{"formula": "orthorhombic NbTi3O8", "sg": "Immm", "case": "(001) in-plane biaxial strain of -1%", "xc": "DFT (PBEsol)", "longest Ti–neighbour distance in the first coordination sphere [Å]": 1.993, "(001) out-of-plane strain [%]": 0.426}
{"formula": "ZrTiO4", "sg": "Pmn21", "case": "-1% biaxial strain in the (001) plane", "xc": "DFT (PBE)", "longest Ti–neighbour distance in the first coordination sphere [Å]": 2.037, "(001) out-of-plane strain [%]": 1.215}
{"formula": "orthorhombic TiWO5", "sg": "Pmn21", "case": "pressure: 15 GPa", "xc": "DFT (r2SCAN)", "longest Ti–neighbour distance in the first coordination sphere [Å]": 1.697, "volume strain εV [%]": -7.649}
{"formula": "NaTiSi2O6 pyroxene", "sg": "C2/c", "case": "-0.75% [100] uniaxial strain", "xc": "DFT (PBE)", "longest Ti–neighbour distance in the first coordination sphere [Å]": 2.128, "mean strain normal to the load axis [%]": 0.184}